Calculations on KNaTl2I4 (P2/m, no. 10) with r²SCAN yield a mean distance from the I site to its 6 nearest neighbours of 3.470 Å. With r²SCAN, we obtain for Rb2KTlI4 (P2/m, no. 10) a mean distance from the I site to its 6 nearest neighbours of 3.620 Å.